r2SCAN+rVV10 run on bare InP(110), etch step (*Cl)(*PCl)InCl2 → the surface without it + InCl3(g) (InCl3 leaving; once the site has reacted with 3 Cl2), 1.47 nm² cell (remark: it's only for a move to another site; the saddle may be that of another motion) finished: indium-phosphorus distance in the transition-state geometry, for the bond that breaks = 2.81 angstrom, chlorine-indium distance in the transition-state geometry, for the bond that breaks = 2.93 angstrom, lower bound on the imaginary frequency of the first-order saddle point = 64 cm^-1